First-principles data

AlFe₆GaSi₄ (space group #139) (+3% uniaxial deformation along [001]) was studied in DFT (PBEsol), where its lowest optical phonon at the zone centre (negative if imaginary) equals 137.8 cm⁻¹.
Within DFT (LDA), Hf2CP (space group P63/mmc) is found to have a density of states within about 0.2 eV of the Fermi level of 0.424 states/eV per atom.
Within DFT (LDA), Mg<sub>5</sub>CdS<sub>3</sub>Se<sub>3</sub> (space group Pmm2, #25) is found to have a volume of 19.1 Å³ per atom.
MoWSe6 (space group P4/n) was studied in DFT (PBEsol) (remark: doubtful: it relaxed to a cell whose proportions differ from the given one's by over 8%), where its hole mass (harmonic mean over directions) equals 0.587 m_e.
Within DFT (r2SCAN), Rb2VF4 (space group I4/mmm) (+1% biaxial strain in the (001) plane) is found to have a magnetic moment of 0.00 μB per atom.
Within WC, Na<sub>2</sub>AgAuF<sub>4</sub> (space group Pm, #6) is found to have a density of states within about 0.4 eV of the Fermi level of 0.248 states/eV per atom.
Sc<sub>2</sub>GeTe (space group P6<sub>3</sub>/mmc, #194) was studied in MACE-MPA-0 (machine-learned potential), where its formation energy equals -1.06 eV per atom.
Within hybrid DFT (HSE06), Fe<sub>7</sub>Ga (space group I4/mmm, #139) is found to have a magnetic moment of 2.52 μB per atom.